According to DFT (r2SCAN), crystalline Nb$_{3}$VC$_{4}$/a-Al$_{2}$O$_{3}$, with 4.5 interfacial O atoms per nm² (remark: a learned potential made the glass; this method failed its lab check) has an effective gate work function φ$_{m}$,eff of 4.262 eV.